4H-SiC, point defect Au$_{Si}$, on the hexagonal site of Si, net spin 2 μB at charge -1 and 1 μB at charge -2; HISS (remark: from an extrapolated curve; such barriers missed their lab check, and real ones can be far lower); classical electron-capture energy barrier from the crossing of the configuration-coordinate curves, initial charge -1 0.78 eV
Zr-doped layered hexagonal Al$_{0.75}$Sc$_{0.25}$N with charge-compensating cation vacancies (Zr on 6.25%, vacancies on 2.08% of cation sites), layers held flat, stress-free, one quasi-random Al32Sc12Zr3N48 cell; LDA (remark: not checked against measurements); a-axis length 3.407 Å; c lattice parameter 4.251 Å
third intermediate in the aqueous cleavage of the Si-Sn bond of SiF3-SnH3 (a cluster model of SiGeSn) by water, 3 further explicit waters, in pure water, associative path; at this point: with the bond broken and a new group on the center; B3LYP-D4/C-PCM; r(Si–Sn_leaving) 4.628 Å; new-bond length d(Si–O) 1.582 Å; angle subtended at the central atom by the added group and the leaving group 92 deg
SiH$_{2}$F-SiH$_{3}$ + HO$_{2}$⁻ reaction in water (Si–Si bond oxidation, silicon cluster model), 3 further explicit waters, etchant at 1 mol/L, multistep oxidation; r2SCAN-D4/SMD//B3LYP-D4 (remark: this method missed its lab check; the change with temperature is unreliable); log10 of the per-bond transition state theory rate in s⁻¹ at 80 °C in 1 M etchant 9.0
rs-ZnO with 8.33 cation% Mg, stress-free, one quasi-random Zn44Mg4O48 cell; LDA (remark: the same calculation in HSE06 missed its lab check); computed E$_{gap}$ (counting any defect levels) 1.33 eV
HBr/α-Al$_{2}$O$_{3}$(0001) adsorption system, bare surface, coverage 0.73 per nm², reacted: split into Br (on Al) and H (on O), 1 Br-H bond opened; RPBE-D3//r2SCAN+rVV10 (remark: not checked against measurements); reactive chemisorption energy, gas-phase reference (negative = exothermic) -2.16 eV
Al(N(CH3)2)2(EtCp) adsorbed on Al-terminated RuAl(100); detailed balance with unit sticking on r2SCAN+rVV10//rev-vdW-DF2 (remark: the same calculation in rev-vdW-DF2 missed its lab check on binding energies); log10 of the rate constant for desorption in s⁻¹ at 200 °C -12.7; log10 of the rate constant for desorption in s⁻¹ at 300 °C -6.6; log10 of the rate constant for desorption in s⁻¹ at 400 °C -2.4
InGaZnO$_{4}$ quenched into the amorphous state at 270 K ps⁻¹, Ga atom (bonded to 4 O at 1.82 to 1.90 Å), defect-free, quenched sample 1; r2SCAN with semicore states (remark: such values missed their lab check; a learned potential made the glass); quadrupole interaction constant C_Q of the ⁷¹Ga nucleus 16.7 MHz
neutral Zn atom interacting with a neutral Zr atom in vacuum, lowest electronic state found, relative to the separate atoms; scalar-relativistic r2SCAN (remark: not checked against measurements; r2SCAN's free Zr atom has a configuration that isn't the lowest in CCSD(T)); interatomic potential energy U(r) at r = 1 Å 128.5 eV; interatomic potential energy U(r) at r = 1.1 Å 83.22 eV; interatomic potential energy U(r) at r = 1.2 Å 54.52 eV; interatomic potential energy U(r) at r = 1.3 Å 36.14 eV; interatomic potential energy U(r) at r = 1.4 Å 24.21 eV; interatomic potential energy U(r) at r = 1.5 Å 16.30 eV
bare TiN(100), reaction Mo(NMe2)4 → C8H23MoN4* + H* (by C-H scission, on the surface's metal atoms; Mo(NMe2)4 = tetrakis(dimethylamido)molybdenum) at a full inhibitor layer of butanethiol (bound by BuSH → C4H9S* + ½ H2; 5.6 per nm²), less one molecule per cell,, 1.78 nm² cell, gas at 10 Pa; transition-state theory on r2SCAN+rVV10 (remark: not checked against measurements; from a constrained structure, not a true saddle; its electronic state is in doubt; the inhibitors move aside, over an unknown barrier; the reference layer relaxed to a lower form; with estimated vibrations); log10 of the frequency factor for reaction of the adsorbed molecule in s⁻¹ at 250 °C 8.0; common logarithm of the forward reaction rate coefficient (per second, from the adsorbed state) at 250 °C -27.9
SiO$_{2}$ on Si$_{0.75}$Ge$_{0.25}$(110) coherently strained to Si, Si dangling bond (backed by three Si, a centre of the Pb family) near the interface, 0.7 Å into the Si0.75Ge0.25 from interface 2, total charge +1, reaction: Si-H + H in a bond of the channel → bare Si + H2; HISS (remark: one path at one site in one model; the H2 is bound to the site; an end point may not be fully relaxed; the same calculation in HSE06 missed its lab check); E$_{a}$ (forward) 1.02 eV; reverse activation energy 0.75 eV; energy change of the reaction (products minus reactants) 0.27 eV
pseudomorphic iron on platinum (110); PBEsol (remark: the same calculation in r2SCAN+rVV10 missed its lab check on wetting); per-atom energy of deposited monolayer 1 relative to the unstrained bulk metal (negative if the film wets the substrate) -0.41 eV; layer-resolved formation energy per atom, ML 2, relative to unstrained bulk metal 0.76 eV; layer-resolved formation energy per atom, ML 3, relative to unstrained bulk metal -0.01 eV; excess surface energy of the monolayer-covered substrate over the bare substrate, bulk-metal reference -0.60 J/m2; energy released per atom on forming the first monolayer from free gas-phase atoms (positive if exothermic) 6.06 eV; burial energy per atom of the first monolayer, below the substrate's top layer 0.02 eV
aqueous cleavage of the Si-Si bond of Si(OSiH3)3-SiH3 (a cluster model of silicon under its native oxide) by HF, 3 further explicit waters, etchant at 1 mol/L, associative path; B3LYP-D4/C-PCM (remark: this method missed its lab check); Gibbs energy change at 25 °C on going from the structure at the foot of the ωB97M-V barrier to the one at its top 125.5 kJ/mol
amorphous In-Ga oxide (In:Ga = 3:1), Ga atom (bonded to 4 O; 2.90 Å from the defect) at an O vacancy holding one H (charge -1; as H on metal; the missing O was bonded to 1 In and 2 Ga; nearest metals Ga at 1.8 Å, In at 2.0 Å, Ga at 2.7 Å, Ga at 3.0 Å and Ga at 3.5 Å); r²SCAN (remark: not checked against measurements; a learned potential made the glass; it may ionize in a larger cell; metals trap two of the electrons, and in HSE06 such forms are almost never as stable as charge +1; without the cell's charged background, about 0.2 eV higher per unit of positive charge; with the core hole its sign may differ); initial-state Ga 1s binding energy relative to the average for gallium in the defect-free film -0.58 eV; Ga 1s BE shift (initial state only, same atom, defective minus pristine) -0.37 eV
ordered Hf$_{0.5}$Zr$_{0.5}$O$_{2}$ (space group Pc, no. 7), point defect La$_{Zr}$, polar orthorhombic phase, Hf and Zr in alternate (001) planes, charge +1, spin 1, about C1 symmetry; PBEsol on HSE06 geometries (remark: a lower, rearranged state exists; the defect's images may have set the spin's place); summed spin population Σρ(Hf) -0.01 electrons; summed spin population Σρ(La) 0.05 electrons; summed spin population Σρ(O) 1.99 electrons; summed spin population Σρ(Zr) -0.03 electrons
reaction Ir(C2H4)(Cp)* → Ir(C2H4)* + (Cp)* on Ir(211); RPBE//rev-vdW-DF2 (remark: this method puts whole depositions too far uphill); surface reaction energy ΔE, each adsorbate in its own cell -1.29 eV
cubic diamond (C), Co interstitial migration, path: the lowest for long-range travel, charge 0; PBEsol (remark: a rival form or path lies close; the same calculation in r2SCAN missed its lab check); pressure derivative of the migration barrier, dE_m/dP -0.6 Å^3; dE_m/dε for in-plane biaxial strain, (001) plane (ε > 0 in tension, min. over orientations) -1 meV/%; dE_m/dε for in-plane biaxial strain, (001) plane (ε > 0 in tension, max. over orientations) 59 meV/%; minimum strain derivative of the migration barrier over orientations, uniaxial stress along [110] (tensile strain positive) -229 meV/%; maximum strain derivative of the migration barrier over orientations, uniaxial stress along [110] (tensile strain positive) 228 meV/%
gas-phase dissociative ionization e⁻ + ScCl2(SMe) → ScCl(SMe)⁺ + Cl + 2 e⁻; CCSD(T)//ωB97X-D3(BJ) (remark: not checked against measurements); thermochemical threshold at 0 K 11.84 eV
gaseous CrBr2, name: chromium dibromide; ωB97M-V//ωB97X-D3(BJ) (remark: spin-contaminated); E(cation//cation) − E(cation//neutral) -0.24 eV
Bi adatom on freestanding h-BN (monolayer) with a four-atom pore, made by removing one N and its three neighbours, with each of the 6 rim atoms capped by a single H; r2SCAN+rVV10 (remark: this method missed its lab check); E$_{b}$ at the lowest-energy site, relative to the free atom (positive = bound) 0.24 eV; energy at the top of the pass-through barrier, relative to the atom far from the sheet 2.49 eV; energy at the most stable site relative to bulk Bi 2.30 eV; E$_{TS}$ for penetration vs. bulk Bi 5.04 eV; energy relative to an adatom on the pristine sheet at its deepest site -0.07 eV; relative energy of the pass-through transition state (zero: adatom on pristine sheet) 2.67 eV
one manganese atom on an unsupported, defect-free monolayer of 1T-PtSe$_{2}$, where it lands; r2SCAN+rVV10 (remark: this method missed its lab check); magnitude of z relative to the sheet midplane 2.17 Å
dissociative electron attachment to gas-phase RhCl(OH) yielding Rh(OH)⁻ + Cl; B2GP-PLYP-D3(BJ)//ωB97X-D3(BJ) (remark: not checked against measurements; a ground state's spin is unsure); thermochemical threshold at 0 K 2.50 eV
SiO$_{2}$ (amorphous), reaction Si-O + HCl → Si-Cl + H-O of one molecule with one Si-O bond, at one 1.62 Å bond picked as typical, with the attacked Si bonded to 4 O, and the leaving O to 2 Si at an angle of 142° to the bond; r2SCAN on r2SCAN+rVV10 geometries (remark: not checked against measurements; a learned potential made the glass); insertion energy of the intact molecule from the gas phase to a site beside the bond in the empty glass -0.10 eV
perovskite SrTiO3 with 1 Ce for Ti in 4 formula units, stress-free, space group P1; r2SCAN+rVV10 (remark: not checked against measurements); largest deviation of O from its ideal lattice site 0.56 Å
amorphous InGaO_x (In/Ga = 2/1), In atom (bonded to 6 O; 3.73 Å from the defect) at interstitial H (charge -1; as a hydroxyl; nearest metals In at 2.4 Å, In at 2.6 Å, In at 2.7 Å, In at 2.8 Å and Ga at 3.1 Å); r²SCAN (remark: such values missed their lab check, which had only other elements; a learned potential made the glass; metals trap two of the electrons, and in HSE06 such forms are almost never as stable as charge +1); ¹¹⁵In quadrupolar coupling constant C_Q -106 MHz; quadrupolar asymmetry 0.85
clean W(110) surface after uptake of 14.2 Cl atoms/nm², reaction HCl(g) → Cl(surface) + 1/2 H2(g), 0.85 nm² cell; r2SCAN+rVV10 (remark: this method missed its lab check; a rebuilt layer, which a real surface needn't reach); avg. reaction energy, zero to current coverage -1.21 eV
near-interface oxygen vacancy in a-Al$_{2}$O$_{3}$/a-InGaZn$_{4}$O$_{7}$, 5.0 Å into the amorphous InGaZn4O7 from interface 1, at a site bonded to 1 Ga + 3 Zn; HSE06 (remark: one site in one model; this method missed its lab check); isotropic HFCC (69Ga) of the atom with the largest spin population, charge state +1 1668.1 MHz
SiHF3 adsorbed on Si-terminated C54-TiSi2(111); optB88-vdW//rev-vdW-DF2 (remark: the same calculation in rev-vdW-DF2 missed its lab check on binding energies; a pose with a barely broken bond is lower; some starts fell apart, so it may be short-lived); harmonic Gibbs free energy of adsorption at 10 Pa and 200 °C 0.84 eV; harmonic Gibbs free energy of adsorption at 10 Pa and 300 °C 1.05 eV; harmonic Gibbs free energy of adsorption at 10 Pa and 400 °C 1.26 eV
GaSb (space group F$\bar{4}$3m, no. 216), antiphase domain boundary on (110), under 2% compressive biaxial strain in the plane; PBEsol on r2SCAN geometries (remark: not checked against measurements); fault energy per unit area 184 mJ/m²
TiCl$_{4}$ adsorption complex on hydroxylated wz-ZnO(10$\bar{1}$0) (3.0 terminal OH/nm², 3.0 bridging OH/nm², 3.0 H$_{2}$O/nm²), coverage 0.75 per nm², intact; RPA+rSE@PBEsol//r2SCAN+rVV10 (remark: not checked against measurements; partly dissociated, with a bond stretched by over 18%; a bond of the surface opens); electronic adsorption energy ΔE$_{ads}$, exothermic negative -1.86 eV
neutral Ne atom interacting with a neutral Te atom in vacuum, lowest electronic state found, relative to the separate atoms; scalar-relativistic MP2 (remark: not checked against measurements); interatomic potential energy U(r) at r = 0.5 Å 1014.8 eV; interatomic potential energy U(r) at r = 0.6 Å 581.6 eV; interatomic potential energy U(r) at r = 0.7 Å 358.2 eV; interatomic potential energy U(r) at r = 0.8 Å 228.5 eV; interatomic potential energy U(r) at r = 0.9 Å 143.5 eV; interatomic potential energy U(r) at r = 1 Å 89.08 eV
GaAs, point defect Fe$_{Ga}$; r²SCAN; number of unpaired electrons in the 0 charge state 5; number of unpaired electrons in the -1 charge state 4; μ_Fe in the PAW sphere at defect charge state q = 0 3.58 μB; μ_Fe in the PAW sphere at defect charge state q = -1 3.26 μB